Computed values

cubic Pb$_{2}$ScBiO$_{6}$ in Fm$\bar{3}$m (lattice parameters set to Pb$_{2}$ScNbO$_{6}$ values) was studied in HSE06 hybrid DFT, where its average distance from each atom to its closest neighbor equals 2.197 angstrom and its average distance from the Bi site to its 6 nearest neighbors equals 2.028 angstrom.
trigonal K$_{2}$TiN$_{2}$ in P$\bar{3}$m1 was studied in DFT-LDA (remark: without LO-TO splitting), where its highest-frequency Γ mode without LO–TO splitting equals 590 1/cm.
Co2B in I4/mcm (spins ferromagnetic) was studied in AM05 (remark: doubtful: it includes the strain energy of another functional's geometry), where its formation enthalpy equals -0.30 eV atom⁻¹.
Within vdW-DF2, cubic PtSbS in P2$_{1}$3 (at 6 GPa) is found to have a density of states within about 0.4 eV of the Fermi energy of 0.452 states/eV per atom.
BaSc2Te4O12 in P-1 (-2.4% uniaxial strain along [100]) was studied in mBEEF, where its median optical transition energy equals 7.759 eV.
Within DFT (PBEsol), monoclinic Sr$_{3}$CuRuO$_{6}$ in C2/c is found to have a density of states within about 0.4 eV of the Fermi energy of 0.401 states/eV per atom and an electron spin polarization in an energy window around E$_{F}$ of -20.00 %.
Within rev-vdW-DF2, monoclinic SbTeSe$_{4}$ in C2/m (R$\bar{3}$m ordering) is found to have a density of states within about 0.4 eV of the Fermi energy of 0.343 states/eV per atom and a ΔE relative to the C2/c configuration of 0.353 meV/atom.
tetragonal Cd$_{4}$SnSe$_{5}$ in I4/mmm was studied in DFT (PBEsol), where its cell volume per atom equals 23.1 Å^3/atom.